Computed values

CH3O3PSn in P21/c | r2SCAN+rVV10 | second-order elastic constant C44 10.1 GPa | second-order elastic constant C55 25.0 GPa | second-order elastic constant C66 7.8 GPa | second-order elastic constant C15 8.3 GPa | second-order elastic constant C25 0.5 GPa | second-order elastic constant C35 7.2 GPa
Ag4InP10 in R3m, #160 | r2SCAN meta-GGA | second-order elastic constant C11 110 GPa | second-order elastic constant C12 53.8 GPa | second-order elastic constant C13 35.9 GPa | second-order elastic constant C33 140 GPa | second-order elastic constant C44 23.3 GPa | second-order elastic constant C14 9.7 GPa
La2Pd4Pt2P in I4/mmm, #139 | r2SCAN meta-GGA (remark: elastically unstable) | second-order elastic constant C11 160 GPa | second-order elastic constant C12 144 GPa | second-order elastic constant C13 105 GPa | second-order elastic constant C33 183 GPa | second-order elastic constant C44 -22.8 GPa | second-order elastic constant C66 38.3 GPa
Ca2ZnRhO6 in C2/m, #12 | r2SCAN meta-GGA | second-order elastic constant C46 -3.9 GPa
Mn2VS4 in P-1, #2 | r2SCAN meta-GGA | second-order elastic constant C44 56.4 GPa | second-order elastic constant C55 41.2 GPa | second-order elastic constant C66 42.8 GPa | second-order elastic constant C14 -2.1 GPa | second-order elastic constant C15 19.9 GPa | second-order elastic constant C16 -12.1 GPa
C6H16CoN10O8 in P-1 | r2SCAN+rVV10 | second-order elastic constant C45 -3.0 GPa | second-order elastic constant C46 -3.6 GPa | second-order elastic constant C56 2.6 GPa
C17H17FO2 in P-1, #2 | r2SCAN+rVV10 | second-order elastic constant C44 7.0 GPa | second-order elastic constant C55 6.4 GPa | second-order elastic constant C66 6.3 GPa | second-order elastic constant C14 1.5 GPa | second-order elastic constant C15 3.6 GPa | second-order elastic constant C16 0.1 GPa
RhPdZnAl in P4mm, #99 | r2SCAN meta-GGA | second-order elastic constant C11 247 GPa | second-order elastic constant C12 164 GPa | second-order elastic constant C13 150 GPa | second-order elastic constant C33 243 GPa | second-order elastic constant C44 100 GPa | second-order elastic constant C66 105 GPa
YAsO3 in P21/m | r2SCAN meta-GGA (remark: elastically unstable) | second-order elastic constant C44 -27.9 GPa | second-order elastic constant C55 66.5 GPa | second-order elastic constant C66 34.3 GPa | second-order elastic constant C15 3.6 GPa | second-order elastic constant C25 5.2 GPa | second-order elastic constant C35 16.8 GPa
C11H12ClNO4 in P-1 | r2SCAN+rVV10 | second-order elastic constant C24 0.2 GPa | second-order elastic constant C25 -0.9 GPa | second-order elastic constant C26 3.2 GPa | second-order elastic constant C34 3.6 GPa | second-order elastic constant C35 -9.4 GPa | second-order elastic constant C36 2.1 GPa
Sr2PtZn2 in C2/m, #12 | r2SCAN meta-GGA | second-order elastic constant C11 52.5 GPa | second-order elastic constant C12 29.0 GPa | second-order elastic constant C13 24.4 GPa | second-order elastic constant C22 63.9 GPa | second-order elastic constant C23 42.2 GPa | second-order elastic constant C33 74.8 GPa
LaPtCrO6 in P-31c, #163 | r2SCAN meta-GGA | second-order elastic constant C11 258 GPa | second-order elastic constant C12 157 GPa | second-order elastic constant C13 104 GPa | second-order elastic constant C33 169 GPa | second-order elastic constant C44 50.0 GPa | second-order elastic constant C15 22.0 GPa
Pr2Fe2Si2C in C2/m, #12 | r2SCAN meta-GGA | second-order elastic constant C44 74.5 GPa | second-order elastic constant C55 44.1 GPa | second-order elastic constant C66 64.8 GPa | second-order elastic constant C15 0.4 GPa | second-order elastic constant C25 1.7 GPa | second-order elastic constant C35 -35.6 GPa
BaTi2(P2O7)2 in C2/c | r2SCAN+U | second-order elastic constant C46 10.3 GPa
Sc6NiPd5 in Immm, #71 | r2SCAN meta-GGA | second-order elastic constant C44 44.8 GPa | second-order elastic constant C55 36.9 GPa | second-order elastic constant C66 44.4 GPa
Co2Ga2Sn in P-3m1, #164 | r2SCAN meta-GGA | second-order elastic constant C11 209 GPa | second-order elastic constant C12 84.5 GPa | second-order elastic constant C13 66.1 GPa | second-order elastic constant C33 284 GPa | second-order elastic constant C44 53.0 GPa | second-order elastic constant C14 5.6 GPa
HfRuSi in Ima2, #46 | r2SCAN meta-GGA | second-order elastic constant C11 321 GPa | second-order elastic constant C12 146 GPa | second-order elastic constant C13 154 GPa | second-order elastic constant C22 375 GPa | second-order elastic constant C23 132 GPa | second-order elastic constant C33 375 GPa
SbO(AsO4) in C2/c, #15 | r2SCAN meta-GGA | second-order elastic constant C46 10.2 GPa
La7Br12Cl in R-3 | r2SCAN+rVV10 | second-order elastic constant C11 47.3 GPa | second-order elastic constant C12 16.0 GPa | second-order elastic constant C13 20.1 GPa | second-order elastic constant C33 45.5 GPa | second-order elastic constant C44 19.7 GPa | second-order elastic constant C14 8.3 GPa
La2In3Ge2 in C2/m, #12 | r2SCAN meta-GGA | second-order elastic constant C46 -0.2 GPa
BiMgO3 in R-3, #148 | r2SCAN meta-GGA | second-order elastic constant C15 2.2 GPa
La2Rh2Au in Cmmm, #65 | r2SCAN meta-GGA | second-order elastic constant C44 6.3 GPa | second-order elastic constant C55 24.9 GPa | second-order elastic constant C66 9.8 GPa
CuH10As4O16 in P-1, #2 | r2SCAN+rVV10 | second-order elastic constant C11 93.6 GPa | second-order elastic constant C12 26.7 GPa | second-order elastic constant C13 21.5 GPa | second-order elastic constant C22 69.9 GPa | second-order elastic constant C23 22.1 GPa | second-order elastic constant C33 58.6 GPa
Mg3NbPt4 in P4/mmm, #123 | r2SCAN meta-GGA | second-order elastic constant C11 280 GPa | second-order elastic constant C12 70.6 GPa | second-order elastic constant C13 126 GPa | second-order elastic constant C33 196 GPa | second-order elastic constant C44 97.5 GPa | second-order elastic constant C66 61.7 GPa
Nb8Co in I4/mmm, #139 | r2SCAN meta-GGA | second-order elastic constant C11 259 GPa | second-order elastic constant C12 147 GPa | second-order elastic constant C13 130 GPa | second-order elastic constant C33 261 GPa | second-order elastic constant C44 38.8 GPa | second-order elastic constant C66 42.2 GPa
Y8Zn2Ga in C2/m, #12 | r2SCAN meta-GGA | second-order elastic constant C44 42.5 GPa | second-order elastic constant C55 7.6 GPa | second-order elastic constant C66 34.5 GPa | second-order elastic constant C15 0.9 GPa | second-order elastic constant C25 -1.1 GPa | second-order elastic constant C35 -7.3 GPa
MgNi6Sn6 in P6/mmm, #191 | r2SCAN meta-GGA | second-order elastic constant C11 184 GPa | second-order elastic constant C12 84.5 GPa | second-order elastic constant C13 77.7 GPa | second-order elastic constant C33 271 GPa | second-order elastic constant C44 32.2 GPa
La8PtSn2 in C2/m, #12 | r2SCAN meta-GGA | second-order elastic constant C46 3.5 GPa
NiCr3P6Te2O24 in P1, #1 | r2SCAN+U | second-order elastic constant C11 118 GPa | second-order elastic constant C12 5.8 GPa | second-order elastic constant C13 35.2 GPa | second-order elastic constant C22 123 GPa | second-order elastic constant C23 52.2 GPa | second-order elastic constant C33 103 GPa
Ca3MgIn in Cmcm, #63 | r2SCAN meta-GGA | second-order elastic constant C11 59.7 GPa | second-order elastic constant C12 22.6 GPa | second-order elastic constant C13 1.6 GPa | second-order elastic constant C22 34.7 GPa | second-order elastic constant C23 22.2 GPa | second-order elastic constant C33 60.6 GPa
γ-ZrNiH3 | r2SCAN meta-GGA | second-order elastic constant C11 261 GPa | second-order elastic constant C12 115 GPa | second-order elastic constant C13 151 GPa | second-order elastic constant C22 284 GPa | second-order elastic constant C23 73.6 GPa | second-order elastic constant C33 239 GPa
Nb6GaC4 in Cmcm, #63 | r2SCAN meta-GGA | second-order elastic constant C44 105 GPa | second-order elastic constant C55 156 GPa | second-order elastic constant C66 198 GPa